DFT results

Crystal & Symmetry & Method & Remark & Alloy formation enthalpy from the Fm$\bar{3}$m parent compounds Li$_2$O and Na$_2$O [meV per atom] \\
\hline
Na5Li3O4 & P-43m & PBEsol & doubtful: the cell and its end members may not have kept one structure & 102.0 \\